DFT results

When Co4GaGe3 (R3) is calculated with GGA-PBEsol, the ΔHf is -0.3 eV/atom. When Sm2Au2Cd (P4/mbm) is calculated with r²SCAN+rVV10, the ΔHf is -0.8 eV/atom. We ran r²SCAN on Ti5NbMn4 (P4/mmm) and found that its ΔHf is -0.1 eV/atom. We ran r²SCAN on ThFeC (P42/mmc) and found that its ΔHf is -0.3 eV/atom.